First-principles data

Calculations on the yttrium gallium sulfide Y$_4$GaS$_3$ (I4/mmm) (spin-orbit: if heavy) with r2SCAN yield a ρ$_{ph}$(300 K) along the best-conducting direction (r2SCAN, SOC-corrected where applicable) of 23.45 μΩ-cm, a maximum-to-minimum directional resistivity ratio from r2SCAN with any spin-orbit coupling correction of 1.11, a r2SCAN Ziman electron-phonon resistivity at 77 K, SOC-corrected where applicable of 3.17 μΩ-cm, a (1/ρ)(dρ/dT) of the phonon-limited resistivity at 300 K in r2SCAN with any SOC correction of 0.374 % per K, a τ$_{Drude}$ (300 K, r2SCAN, SOC-corrected where applicable) of 18.7 fs and an unscreened plasma frequency ω$_p$ from the r²SCAN functional of 3.29 eV.
Calculations on LaMnGeO$_5$ (Pbam) with r2SCAN+U yield a shear elastic modulus of 65 GPa and an elastic modulus (E) of 172 GPa.
With r2SCAN, we obtain for the barium tin oxide BaSnO$_2$ (P2$_1$/c) a shear elastic modulus of 25 GPa and an elastic modulus (E) of 66 GPa.
With r2SCAN, quasi-harmonic to first order, we obtain for the platinum hafnium oxide PtHfO$_4$ (P2/m) a mean linear thermal expansion coefficient at 300 K from r2SCAN of 3.4 ppm/°C, an average linear thermal expansion coefficient from 300 to 1000 K calculated with r2SCAN of 4.6 ppm/°C, a r2SCAN Grüneisen parameter γ at 300 K of 0.85 and a r2SCAN thermal pressure coefficient at 300 K of 2.23 MPa/K.
With Boltzmann equation in the hybrid HSE06, we obtain for the zinc cobalt sulfide ZnCo$_3$S$_4$ (I$\bar{4}$2m) (temperature: 300) a phonon ⟨Γ/ω⟩ at 300 K (HSE06, BTE) of 1.17 % and a wave-like tunneling fraction of κ$_L$ at 300 K from the Boltzmann transport equation with HSE06 of 0.40 %.
Calculations on Na$_4$Al$_3$Ge$_3$O$_{12}$Br sodalite with r2SCAN yield a bulk modulus B of 57 GPa.
Calculations on intermetallic YMg$_5$Zr$_4$ (Cmmm) with r2SCAN yield a net magnetic moment μ of 0.0 μB/atom.
With PBEsol, we obtain for the lutetium selenide LuSe (P$\bar{6}$m2) a heat of formation of -1.6 eV atom⁻¹.
With the study of a defect in DD-RSH-CAM (in r2SCAN's lattice), we obtain for N replacing S (N$_\text{S}$) in sphalerite (ZnS) a DD-RSH-CAM donor ionization energy of 3.50 eV, a DD-RSH-CAM acceptor transition level of the defect relative to the valence band maximum of 0.90 eV and a distance of the deepest charge transition level from the closer band edge, calculated with DD-RSH-CAM of 0.90 eV.
With Boltzmann equation in PET-MAD, on a structure that the potential relaxed and DFT didn't, we obtain for the magnesium zinc telluride MgZnTe$_2$ (P$\bar{4}$m2) (temperature: 300) an average lattice thermal conductivity at 300 K from the Boltzmann transport equation with a machine-learned potential of 14.70 W/m·K, a highest principal lattice thermal conductivity at 300 K from the Peierls–Boltzmann equation with a machine-learned force field of 15.48 W/m·K, a lattice thermal conductivity along the least conductive direction at 300 K (BTE, machine-learned potential) of 13.14 W/m·K, a max/min LTC anisotropy at 300 K (MLIP-BTE) of 1.18, a MLIP-BTE average κ$_{lat}$ at 300 K with no isotope scattering of 15.36 W/m·K and a mean frequency-normalised phonon linewidth at 300 K from MLIP-based Boltzmann transport of 0.82 %.
Calculations on the rhodium vanadium oxide RhVO$_4$ (P4$_3$) with r2SCAN+U yield a bulk modulus B of 154 GPa.
Calculations on the lithium tin sulfide Li$_2$SnS$_2$ (P$\bar{3}$m1) with r2SCAN yield a volume of 20 Å³/atom.
Experimentally, Cr8O21 (P-1) has a formation enthalpy of -4743.6 kJ/mol (298 K). With r2SCAN+U, we obtain for the chromium oxide Cr$_8$O$_{21}$ (P$\bar{1}$) a heat of formation of -1.7 eV atom⁻¹.
Calculations on the beryllium aluminum titanium oxide BeAl$_2$TiO$_6$ (Pnma) with the RPA on the rivals' mixture (on r2SCAN's orbitals) yield a ΔE$_{RPA}$ relative to the competing phase mixture of 0.0 meV per atom.
Calculations on the actinium chromium sulfide AcCrS$_3$ (Pnma) with HSE06 yield a calculated smallest direct band-gap energy E$_g$,dir of 2.01 eV, a calculated E$_g$ (with SOC) of 1.99 eV, a calculated density of 5.79 g/cm³ and a formation energy with respect to competing phases of 20 meV per atom.
With r2SCAN, we obtain for RhSn (P213) a heat of formation of -0.5 eV atom⁻¹.